At the r²SCAN level, the (1 1 1) surface of cubic Dy$_4$NiIn (space group F$\bar{4}$3m) (treated as non-magnetic) shows a specific surface energy of 1.11 J/m2. At the r²SCAN level, the (21$\bar{3}$1) surface of rhombohedral Mg$_2$Rh$_3$Si (space group R$\bar{3}$m) shows a specific surface energy of 1.63 J/m2. According to r²SCAN, the (0 0 1) surface of tetragonal Fe$_3$Pd$_4$Cu (space group P4/mmm) has a specific surface energy of 1.90 J/m2. According to r²SCAN, the (010) surface of Lu2Mo4O15 (space group P21/c) has a specific surface energy of 0.55 J/m2.